Computed values

## tetragonal CaIrAl4Si2 [P4/mmm], (102) surface plane
RPBE results
remark: on (102), next to Al and Si
Ea(N2(g) dissociative adsorption, RPBE): 1.95 eV

## Föppl-structure Li2O2, neutral vacancy on the lithium sublattice, under lithium-rich conditions
r2SCAN results
defect formation energy: 3.8 eV